Calculated properties

Crystal  Symmetry  Functional  Result
LaAgRb2Br6  Fm-3m  DFT-HSE06  magnetization M 0.00 μ_B/atom
UPa2Ge  P4/mmm  DFT-r2SCAN  magnetization M 0.00 μ_B/atom
Dy2CaBaSe4S  Cmc2_1  DFT-PBE  mass per unit volume 5.55 g/cc; energy above the lowest-energy combination of other phases 24 meV atom⁻¹
PtSr  Pm-3m  DFT-r2SCAN  compression modulus 63 GPa
ordered Ba0.5Ca0.5Te  I4_1/amd  r2SCAN+rVV10  magnetization M 0.00 μ_B/atom
NeLiBr  P6_3mc  r2SCAN+D4  formation enthalpy -1.06 eV atom⁻¹
YTh2SiN5  P-4c2  G0W0 from r2SCAN, before the exciton  calculated G₀W₀ quasiparticle gap (excitonic effects neglected) 2.75 eV
Cs4InSbCl12  P4/mmm  r2SCAN+rVV10  magnetization M 0.00 μ_B/atom